unsupported 6-cation-layer (001) slab cleaved from ferroelectric o-ZrO₂ (Pca21), bulk polarization along c, both surfaces with 4 H₂O adsorbed apiece per 27 Å² cell, surface polarity assigned as cleaved by r²SCAN+rVV10 (remark: not checked against measurements; the film left that phase as it relaxed, and what it became depends on the search) → excess stress per surface in the direction of the 5.06 Å cell edge (positive values tensile) -5.75 N/m, excess stress per surface transverse to the 5.06 Å cell edge (positive values tensile) -6.57 N/m, magnitude of the excess stress σ_xy per face (x along the 5.06 Å cell edge) 0.24 N/m
a free-standing (112) film of 8 cation layers cut from tetragonal (P42/nmc) Hf0.5Zr0.5O2, indexed on a 3.6 × 3.6 × 5.2 Å cell, Hf and Zr in alternate planes, with 1 × (O replaced by 2 Cl) on each face per 37 Å² cell by r²SCAN+rVV10 (remark: not checked against measurements; the film left that phase as it relaxed, and what it became depends on the search) → excess stress per surface in the direction of the 5.06 Å cell edge (positive values tensile) -1.84 N/m, excess stress per surface transverse to the 5.06 Å cell edge (positive values tensile) -0.63 N/m, magnitude of the excess stress σ_xy per face (x along the 5.06 Å cell edge) 0.02 N/m